crystal  symmetry  case  theory  remark  result  lab value
MoTi₂S₄Se₂  P6̄m2  -  optB86b-vdW  doubtful: it includes the strain energy of another functional's geometry  ΔEf -1.11 eV/atom  -
Ti3Au  I4/mmm  on the lattice of Ti3Cu  HSE06 hybrid DFT  -  electronic density of states near the Fermi level (within about 0.2 eV) 0.834 states/eV per atom  -
Nb2WO8  Cm  -  MACE-MPA-0 (machine-learned potential)  -  bulk elastic modulus 155 GPa  -
Sn₄PtIr  P4/mmm  (001) in-plane biaxial strain of -0.8%  DFT (PBEsol)  -  lowest optical phonon frequency at Γ (imaginary shown as negative) 87.55 1/cm  -
B2 FeCo  Pm3̄m  (110)-plane biaxial strain: +2.4%, cell clamped out of plane  HSE06 hybrid DFT  -  electronic density of states near the Fermi level (within about 0.2 eV) 0.124 states/eV per atom; spin polarization near EF 90.99 %; highest spin magnetic moment among all atomic sites 3.365 μB; E_strained − E_unstrained 17.23 meV per atom; avg. in-plane stress (+ = tension) 9.289 GPa  unstrained FeCo (CuZn type, Pm-3m): ordered moment 3 μB (for Fe, ordered state)
In2Al2P3Bi  Amm2  -  PET-OMat-S (machine-learned potential)  -  bulk elastic modulus 56 GPa  -
Al₂CuCo₂  Cm  -  optB86b-vdW  -  theoretical E_gap 0.00 eV  -
ordered BeSn₀.₅Ge₀.₅P₂  I4̄  -  PET-OMat-S+D3(BJ) (machine-learned potential)  -  Voigt–Reuss–Hill shear modulus 56.25 GPa; VRH Young's modulus 137.5 GPa; elastic tensor component C11 135.6 GPa; elastic tensor component C12 55.81 GPa; elastic tensor component C13 55.90 GPa; elastic tensor component C33 136.7 GPa  -
V₃HfC₄  Pmm2  -  r2SCAN meta-GGA  -  density 6.399 g cm⁻³; average nearest-neighbor distance 1.961 Å; a-axis length 3.277 Å; unit-cell edge length b 6.570 Å; cell length c 4.573 Å; mean Hf-site bond distance (CN = 4) 2.160 Å  -
Ca4TeSIBr  P2/m  -  HSE06 hybrid DFT  -  electronic density of states near the Fermi level (within about 0.4 eV) 0.427 states/eV per atom; Voigt–Reuss–Hill shear modulus 17.86 GPa; VRH Young's modulus 44.52 GPa; highest phonon frequency at q = 0 for the cell used in the calculation 260.8 1/cm; E_mix (ref. Ca₄TeSI₂ and Ca₄TeSBr₂, both P2/m) 18.33 meV per atom; νH 0.247  -
1T-VSe2  P-3m1  -1% uniaxial strain along [0001]  r2SCAN+D3(BJ)  -  a-axis length 3.406 Å; cell length c 6.019 Å; density 5.737 g cm⁻³; average nearest-neighbor distance 2.489 Å; minimum distance from V to its nearest neighbors 2.489 Å; first-shell V bond distance (max.) 2.489 Å  unstrained VSe2 (CdI2 type, P-3m1): a = 3.355, c = 6.134 Å
BaZrF6  Cmme  +3% biaxial strain in the (001) plane  DFT-LDA  doubtful: it relaxed to a cell whose proportions differ from the given one's by over 8%  E_strained − E_unstrained 13.62 meV per atom; avg. in-plane stress (+ = tension) 5.172 GPa  -
CuV₇  Im3̄m  -  MACE-MPA-0 (machine-learned potential)  -  Voigt–Reuss–Hill shear modulus 50.32 GPa; VRH Young's modulus 137.1 GPa; elastic tensor component C11 227.6 GPa; elastic tensor component C12 134.3 GPa; elastic tensor component C44 52.91 GPa; νH 0.362  -
ordered Sn₀.₅Ge₀.₅Se₂  P4̄2c  -  TASK  -  hole conductivity effective mass (directional harmonic mean) 0.469 m₀  -
BaCaBiF  P4/nmm  -  r2SCAN meta-GGA  doubtful  cell length c 9.823 Å  -
Ga4S4TeSe  Imm2  -  PET-OMAD-S (machine-learned potential)  -  bulk elastic modulus 27 GPa  -
As₂SSe₂  R3̄m  -  SevenNet-l3i5+D3(BJ) (machine-learned potential)  -  ΔEf -0.17 eV/atom  -
Al₅W₃  Pmmm  -  HSE03  -  electronic density of states near the Fermi level (within about 0.2 eV) 0.432 states/eV per atom  -
Al4N2PSb  Cm  -  r2SCAN+SOC  -  electronic density of states near the Fermi level (within about 0.2 eV) 0.252 states/eV per atom  -
AlInGa2O4F4  Amm2  -  SevenNet-0 (machine-learned potential)  -  ΔEf -2.28 eV/atom  -
AlScMgO₄  R3m  -  DFT (PBEsol)  -  volume 10.7 A^3/atom  -
Mg₂GeSe₄  Fd3̄m  -  r2SCAN meta-GGA  -  volume 23.1 A^3/atom  -
ordered AlP₀.₆As₀.₄  I4̄m2  -  PBE0  -  theoretical E_gap 2.80 eV  -
Au₄Ru₂Sc₃Zr₃  I4/mmm  -  DFT (PBEsol)  -  volume 18.2 A^3/atom  -